Computed values

crystal  symmetry  functional  result
trigonal CaCu2Se2  P-3m1, no. 164  HSE12s  theoretical smallest direct gap 2.098 eV; hole mass (harmonic mean over directions) 0.343 m_e
hexagonal strontium nickelate  P63/mmc, no. 194  M11  theoretical smallest direct gap 8.288 eV